Calculated properties

1. La2CuAgAs2O2 (#115): r2SCAN absolute value of eQV_zz/h at the arsenic nucleus 16.3 MHz, highest As NQR frequency 8.17 MHz
2. Mn2TaS6 (#12): r2SCAN+rVV10 mean atomic volume 19.5 A^3/atom
3. BaLaCuTe2S (#63): r2SCAN+rVV10 energy spacing of the two uppermost valence bands 0.00 eV
4. La6FeSn2 (P-62m), 119Sn Mössbauer spectrum: r2SCAN isomer shift at Sn nuclei (CaSnO3 or SnO2 standard) 1.84 mm/s, Sn Mössbauer ΔE_Q 0.06 mm/s, electric field gradient V_zz at Sn -0.73 ×10²¹ V/m², EFG asymmetry parameter η at the Sn site 0.49